Calculated properties

Formula	Space group	Functional	Result
Rb4NpPu3Te8	R-3m	r2SCAN+rVV10	energy above hull 0.0 meV/atom; cohesive energy 3.92 eV/atom; density 6.27 g/cm³
Gd3(BO3)2F3	C2/c	r²SCAN	magnetic moment 0.50 μB/atom